(11-20) trigonal CrLiSe2 surface (space group P-3m1, no. 164), 10.9 Å film | LDA+U (remark: doubtful: it includes the strain energy of another functional's geometry) | surface energy σ 0.95 J m-2
orthorhombic Pd2Ta (space group Immm, no. 71), substitutional vanadium on the Pd site, 1 in 18 | DFT (r2SCAN) | substitution energy 1.36 eV
rhombohedral ZrNa2TeO6 (space group R-3, no. 148), substitutional In on the Zr site, 1 in 4 | DFT (PBEsol) (remark: doubtful: the moment doesn't fit the electron count, so bands are partly filled on this k-mesh) | computed widest DOS gap near the Fermi level EF 2.372 eV | computed HOMO-LUMO gap 0.000 eV
TiNbAl4 (space group Pm) | MACE-MPA-0 (machine-learned potential) | average volume per atom 15.9 Å3/atom
orthorhombic Sn3GeTe4 (space group Amm2, no. 38) | revTPSS | density of states within about 0.4 eV of the Fermi energy 0.261 states/eV per atom
RbIn4 (space group I4/mmm), neutral In-on-Rb antisite, 25-atom cell | DFT (r2SCAN) | density of states within about 0.4 eV of the Fermi energy 0.351 states/eV per atom
monoclinic Zn8RhSc3 (space group Cm, no. 8), neutral Sc vacancy (next to 3 Rh, 1 Sc and 12 Zn), 36-atom cell | DFT (LDA) | density of states within about 0.4 eV of the Fermi energy 0.564 states/eV per atom
trigonal Pt4Rh7Ru (space group P-3m1, no. 164), substitutional Al on the Pt site (site 1 of 2), 25% Al | DFT (r2SCAN) | lattice parameter a 2.722 Å | unit-cell edge length c 26.35 Å | average of the 12 shortest interatomic distances from the doping site 2.628 Å | relative change in volume per atom -1.081 %
(110) monoclinic Al2MgGeO6 surface (space group C2/c, no. 15), 12.5 Å film | MACE-MPA-0 (machine-learned potential) | surface energy σ 0.85 J m-2
trigonal Sn2ZrSe6 (space group P-31m, no. 162), two-dimensional (2D) nanosheet, 2 layers | rVV10 (remark: doubtful: the cells may differ in a second way, such as a distortion that only some of them made, so their differences needn't come from the stated change) | E_vac − E_CBM 5.90 eV
monoclinic Al3In2ScN6 (space group Cm, no. 8), neutral Al antisite on the In site (site 1 of 2), 36-atom cell, from the pure elements | DFT (PBEsol) | defect formation enthalpy ΔHf -2.93 eV
(110) monoclinic Cr2Mg2O7 surface (space group C2/m, no. 12), 14.8 Å film | DFT (r2SCAN) | E_vac − E_VBM 5.22 eV
orthorhombic Sn2RuY (space group Cmcm, no. 63) | MS0 | density of states within about 0.2 eV of the Fermi energy 0.392 states/eV per atom
InGa4Al3P8 (space group P-4m2) | B1WC | computed widest DOS gap near the Fermi level EF 2.153 eV | computed HOMO-LUMO gap 2.153 eV
rhombohedral Ca3GeN3 (space group R-3, no. 148) | DD-r2SCANH | computed Eg 1.49 eV
orthorhombic InScN2 (space group Pmmm, no. 47), neutral N vacancy (next to 2 In and 4 Sc), 24-atom cell, from the pure elements | MACE-MPA-0 (machine-learned potential) | defect formation enthalpy ΔHf 2.50 eV